Computed values

We ran SevenNet-0 (machine-learned potential) on ScAgS2 [P3m1] and found that its bulk modulus B0 is 62 GPa.